When SrSnNbN3 in P2_1/m is calculated with DFT (r2SCAN), the volume is 17 Å³ per atom.

We ran DFT (r2SCAN) on BaTi18N18 in Cmmm (no spin) and found that its formation energy is -1.8 eV per atom.

When Mn4N3 in C2/m is calculated with DFT (r2SCAN), the volume is 10 Å³ per atom.

We ran DFT (r2SCAN) on GaHf3N5 in P2_1/m and found that its volume is 13 Å³ per atom.

When MgBeO2 in Pmn2_1 is calculated with DFT (r2SCAN), the density is 3.34 g/cm³, the energy above competing phases is 40 meV/atom and the cohesive energy is 5.73 eV/atom.

We ran DFT (r2SCAN) on CeMnFeB6 in Pbam and found that its density is 6.17 g/cm³, its energy above competing phases is 102 meV/atom, its cohesive energy is 5.89 eV/atom and its states at Fermi level is 0.30 per eV per atom.

We ran AMSET (on r2SCAN's bands) on Cs8Pb7ZnO12 in R3 (light: 450, lifetime: 1, gap: G0W0, bands: semilocal) and found that its mobility of electrons in the cell is 36.1 cm²/(V s) and its mobility of holes in the cell is 21.1 cm²/(V s).

When MgAl2Se4 in I-4 is calculated with DFT (r2SCAN), the volume is 26 Å³ per atom.

When InHfPSe6 in P2_1/m is calculated with r2SCAN+rVV10, the volume is 27 Å³ per atom.

We ran BEEF-vdW on Co2Pt8Be7Ga3 in Pmmm (compare: mixture) and found that its formation energy in BEEF-vdW is -0.570 eV per atom, its spread of the formation energy over BEEF-vdW's ensemble is 0.110 eV per atom, its spread of the energy above the mixture of its competing phases is 38 meV per atom and its share of the ensemble in which it lies below the mixture of its competing phases is 16 %.

When Ge2MoS7 in P2_1/m is calculated with r2SCAN+rVV10 (remark: the magnetic order is undecided), the largest atomic moment is 0.35 μB, the magnetisation is 0.00 T, the size of the spin polarisation at Fermi level is 0.00 % and the lead of parallel spins over the best other order is -1 meV per magnetic atom.

We ran DFT (r2SCAN) on AlHfVO6 in P2_1/c and found that its density is 6.34 g/cm³, its energy above competing phases is 75 meV/atom and its cohesive energy is 6.62 eV/atom.